Computed values

Crystal, Space group, experimental value, Method, Remark, Formation energy [eV/atom]
Ti4Ta4SiGe3, Amm2, -, MACE-MPA-0 (machine-learned potential), -, -0.49
wolframite-type scandium orthoniobate, -, -, LDA, doubtful: it includes the strain energy of another functional's geometry, -3.45
YScGa2N4, P4/mmm, -, vdW-DF3-opt1, -, -0.95
Ga3Al4As7, R3m, -, r²SCAN+D3(BJ), -, -0.53
Ti6RhNi, Pm-3, -, HSE06, -, -0.28
ordered GaP0.6Sb0.4, R3m, -, revTPSS, doubtful: it includes the strain energy of another functional's geometry, -0.19
NbZn, P4/mmm, -, PET-MAD-S 1.6 (machine-learned potential), -, -0.13
Pb3CdSn2S6, C2/m, -, MS1, doubtful: it includes the strain energy of another functional's geometry, -0.42
WRuIrRh, Pmmm, -, HSE06, -, -0.32
IrPdSi2, Pmc2_1, -, TM, -, -0.70
TiNbMo4, F-43m, -, HSE06, -, 0.03
GeS2 (germanium disulphide), P4_12_12, GeS2 (phase not stated): formation enthalpy -125.4 kJ/mol (298 K), r²SCAN, -, -0.36
Ge3C, P-3m1, -, HSE06, -, 0.62
Au2Cu2Sn, I4mm, -, PBEsol, -, -0.02
FrNa2TaO4, I-42m, -, HSE06, -, -2.25
MgPdO3, P6_322, -, SevenNet-l3i5 (machine-learned potential), -, -1.14